Simulation summary

According to ωB97M-V/SMD//B3LYP-D4, the Si–O bond-breaking step in the wet etching of SiO2 (modeled by the Si(OH)3-OSiH3 cluster) by aqueous HO2⁻ with retention of the etchant's O–O bond (3 further explicit waters, etchant at 1 mol/L, associative path) (remark: this method missed its lab check) has a Gibbs free energy of activation ΔG‡ at 25 °C for the greatest climb from the reactants or any previously reached minimum of 66.1 kJ mol⁻¹, a lg(k/s⁻¹) per bond from Eyring theory at 25 °C and c(etchant) = 1 mol/L of 1.2 and a decimal logarithm of the second-order Eyring rate coefficient per bond in dm³ mol⁻¹ s⁻¹ at 25 °C and infinite dilution of 4.4.

At the r2SCAN+rVV10 level, polar orthorhombic (Pca21) ZrO2 with 6.25% Si on the cation sites, the dopants filling adjacent cation planes in turn, normal to the b axis (stress-free, Zr30Si2O64 cell, single domain, axis 1 the long one and 3 along the polarization as counted from fluorite) (remark: not checked against measurements) shows a stiffness coefficient C44 of 75 GPa, a stiffness coefficient C55 of 61 GPa and a stiffness coefficient C66 of 99 GPa.

At the binary-encounter-Bethe (BEB) theory on Hartree-Fock orbitals with an ωB97M-V threshold level, gaseous OsOCl (name: chlorooxoosmium) (remark: not checked against measurements; Hartree-Fock's electronic state may differ from DFT's) shows a total electron ionization cross section at 70 eV of 8.86 Å², a total electron ionization cross section at 100 eV of 8.77 Å², a total electron ionization cross section at 200 eV of 7.18 Å², a total electron ionization cross section at 500 eV of 4.33 Å² and a total electron ionization cross section at 1000 eV of 2.66 Å².

At the ωB97M-V//ωB97X-D3(BJ) level, the gas-phase dissociation CH2tBu → Me2C=CH2 + CH3 (parent molecule: neopentyl radical) (remark: not checked against measurements) shows a bond dissociation energy at 0 K of 0.83 eV.

According to HSE06 on r2SCAN+rVV10 geometries, layered hexagonal (held flat) AlN with Sc on 16.7% of the cation sites (clamped to the wurtzite phase's (0001) plane at +1% biaxial strain, one quasi-random Al40Sc8N48 cell) (remark: not checked against measurements) has a ΔE vs. wurtzite film of 257.3 meV per formula unit.

At the PBEsol on rescaled r2SCAN geometries (VASP) level, Al replacing B at the coherent twin interface with (111) twin plane in BAs (F-43m) (a rotation twin, charge 0) (remark: not checked against measurements) shows a segregation energy at the site closest to the fault plane (negative = bound) of -0.074 eV.

According to r2SCAN meta-GGA, an O atom (bonded to 2 In and 2 Ga; 2.51 Å from the defect) at an O vacancy (charge 0; the missing O was bonded to 1 In and 2 Ga; nearest metals Ga at 1.6 Å, Ga at 1.7 Å, In at 2.2 Å, In at 3.3 Å and Ga at 3.5 Å) in amorphous In-Ga mixed oxide with a molar In-to-Ga ratio of 1:2 (remark: such values missed their lab check; a learned potential made the glass) has a ¹⁷O QCC (C_Q) of 2.63 MHz and an asymmetry parameter η of the electric field gradient tensor of 0.77.

According to r2SCAN+rVV10, a free-standing rock-salt (Fm-3m) MgO(110) slab with 12 cation layers (bare) (remark: not checked against measurements) has a mean effective coordination number CN_eff for cation plane 1 from the top surface and its counterpart from the bottom surface of 3.9, a mean effective coordination number CN_eff for cation plane 2 from the top surface and its counterpart from the bottom surface of 5.9, a mean effective coordination number CN_eff for cation plane 3 from the top surface and its counterpart from the bottom surface of 6.0, a mean effective coordination number CN_eff for cation plane 4 from the top surface and its counterpart from the bottom surface of 6.0, a mean effective coordination number CN_eff for cation plane 5 from the top surface and its counterpart from the bottom surface of 6.0 and a mean effective coordination number CN_eff for cation plane 6 from the top surface and its counterpart from the bottom surface of 6.0.

At the DFT-LDA level, polar orthorhombic (Pca21) Hf0.5Zr0.5O2 with Mg on 3.12% of the cation sites and compensating vacancies on 1.56% of the O sites ((111) film at +1% biaxial strain, one quasi-random Zr16Hf15MgO63 cell, single domain, axis 1 the long one and 3 along the polarization as counted from fluorite) (remark: not checked against measurements) shows an e33 of -1.30 C/m², an e31 of -1.15 C/m², an e32 of -1.45 C/m², an e15 of -0.17 C/m² and an e24 of 0.78 C/m².

According to rev-vdW-DF2, H transfer from adsorbed acac to the Rh(111) surface to form adsorbed CH3C(O)CHC(CH2)O (acac: acetylacetonate) (remark: not checked against measurements) has a reaction energy with each species adsorbed separately of -0.29 eV.

According to LAK on r2SCAN geometries, an H atom (neighbours Ga at 2.18 Å (which has 4 O); nearest O at 2.31 and 2.44 Å) with the most spin in its sphere at interstitial H (charge 0; as H on metal; nearest metals Ga at 2.2 Å, In at 2.8 Å, Ga at 2.8 Å, Ga at 3.0 Å and Ga at 3.1 Å) in amorphous In-Ga mixed oxide with a molar In-to-Ga ratio of 1:5 (remark: a learned potential made the glass; the structure isn't a minimum in HSE06; this form is never the stable one in HSE06) has an integrated s spin density within the atom's PAW sphere of 0.340 electrons.

According to DFT (PBEsol), TiN (Fm-3m) (under a constant hydrostatic pressure of 4 GPa, in tension along [111], other stresses relaxed, stress and strain counted from the hydrostatic state) (remark: past the first instability in r2SCAN) has a true tensile stress at 17.5% strain of 69.2 GPa, a true tensile stress at 20% strain of 77.1 GPa, a true tensile stress at 22.5% strain of 84.2 GPa, a true tensile stress at 25% strain of 90.7 GPa, a true tensile stress at 27.5% strain of 96.6 GPa and a true tensile stress at 30% strain of 101.8 GPa.